DFT results

Formula	Space group	Functional	Result
Li2AcBSe3S	Cm, no. 8	GGA-PBEsol	longitudinal speed of sound in a polycrystal 4.295 km/s; transverse speed of sound in a polycrystal 2.379 km/s; elastic Debye temperature 288.6 K
CaYPt4In2	P-6m2, no. 187	HSE12s	calculated band gap 0.0 eV